{"compound": "GeO4Sn", "space_group": "Cmmm, orthorhombic", "method": "MACE-MPA-0 (machine-learned potential)", "E_f [eV atom⁻¹]": -1.76}